When BaPbO3 (Pm-3m) is measured, the density is 8.3 g/cm³ (perovskite) and a = 4.273 Å (cubic perovskite). cubic perovskite BaPbO3 was studied in PBE, where its calculated density equals 7.955 g cm⁻³, its average nearest-neighbor distance equals 2.352 Å, its lattice parameter a equals 4.343 Å and its mean Pb-site bond distance (CN = 6) equals 2.172 Å.